{"formula": "zinc-blende SiC", "case": "W replacing Si, 3C, charge 0, S = 1, approximate Td symmetry", "xc": "DD-PBE0 on HSE06 geometries", "summed spin population Σρ(C) [electrons]": 0.29, "summed spin population Σρ(Si) [electrons]": 0.33, "summed spin population Σρ(W) [electrons]": 1.38}